{"compound": "cubic CaF2", "system": "Mo in an interstitial position (Mo_i)", "method": "HSE", "remark": "this charge state isn't settled", "r_min(Mo–F), charge state q = -1 [Å]": 2.26, "r_min(Mo–F), charge state q = -2 [Å]": 2.29}
{"compound": "clean Ru(0001)", "system": "reaction C5H14NSi* + H2O → SiMe3(NMe2) + OH* at a full inhibitor layer of (dimethylamino)trimethylsilane (bound by SiMe3(NMe2) → SiC5H14N* + ½ H2; 1.9 per nm²), 1.57 nm² supercell, gas pressure 10 Pa", "method": "transition-state theory on r2SCAN+rVV10", "remark": "this method missed its lab check on layers' densities and losses", "lg(k_des/s⁻¹) for gaseous product desorption, T = 250 °C": 8.0, "base-10 logarithm of the reactive sticking coefficient, 250 °C": -6.5}
{"compound": "MgO", "space_group": "Fm-3m", "system": "B-on-O substitution (B_O), under the most favourable growth conditions for the dopant, Δμ_B = -0.27 eV and Δμ_O = -5.95 eV relative to the elemental phases", "method": "r2SCAN with HSE06 band edges", "remark": "not checked against measurements", "charge-state +1 formation energy (EF at the VB maximum) [eV]": 2.78, "charge-state 0 formation energy (EF at the VB maximum) [eV]": 5.40, "charge-state -1 formation energy (EF at the VB maximum) [eV]": 10.43, "charge-state -2 formation energy (EF at the VB maximum) [eV]": 16.48}
{"compound": "gas-phase dissociative electron attachment e⁻ + SnMe2(NH2) → SnMe2⁻ + NH2", "method": "PBE0-D3(BJ)//ωB97X-D3(BJ)", "remark": "not checked against measurements", "thermochemical threshold at 0 K [eV]": 1.34}
{"compound": "OH-terminated α-cristobalite SiO2(101) bearing 4.9 single Si–OH groups per square nanometer", "system": "C atom (in C13H17HfO; bonded to 3 H and O) of the adsorbed product of the step O-H* + Hf(MeCp)2Me(OMe) → O-Hf(MeCp)2(OMe)* + CH4, at a coverage of 0.61/nm²", "method": "r2SCAN+rVV10", "remark": "the product may have lower forms", "C-H bond distance [Å]": 1.09, "C-O bond distance [Å]": 1.42, "height h above the top non-H atom of the adsorbate-free slab [Å]": 2.4}
{"compound": "amorphous ternary oxide containing gallium and zinc in a mole ratio of 1 to 1", "system": "Zn atom (bonded to 4 O; 3.70 Å from the defect) at an O vacancy holding one H (charge +1; as H on metal; the missing O was bonded to 2 Ga and 1 Zn; nearest metals Zn at 1.9 Å, Ga at 2.1 Å, Ga at 2.2 Å, Ga at 3.2 Å and Zn at 3.2 Å)", "method": "HSE06 on r2SCAN geometries", "remark": "such values missed their lab check; a learned potential made the glass", "⁶⁷Zn NQCC (C_Q) [MHz]": 23.5}
{"compound": "gas-phase reaction Zn(CH2tBu)Cl → ZnCl + CH2tBu", "method": "a collision-limit estimate on ωB97M(2)//PBE0-D3(BJ)", "remark": "not checked against measurements", "log10 of an upper bound on the high-pressure rate constant in s⁻¹ at 200 °C": -15.0, "log10 of an upper bound on the high-pressure rate constant in s⁻¹ at 300 °C": -9.0, "log10 of an upper bound on the high-pressure rate constant in s⁻¹ at 400 °C": -4.7}
{"compound": "interstitial Al in amorphous ZrO2", "system": "electron chemical potential at midgap", "method": "r2SCAN+rVV10 on r2SCAN geometries", "remark": "not checked against measurements; a learned potential made the glass", "q of the most stable charge state [e]": 3}